DFT results

compound & space group & system & theory & result \\
\hline
As1 Ga2 Ni9 & P4/mmm & neutral interstitial carbon, supercell of 48 atoms & DFT (PBEsol) & greatest distance moved by any host atom 0.112 Å \\
Mg1 Sr5 Zn2 & Fmmm & neutral magnesium antisite on the zinc site, supercell of 32 atoms & HSE06 hybrid DFT & near-Fermi-level density of states (DOS, window half-width ≈ 0.4 eV) 0.931 states/eV per atom \\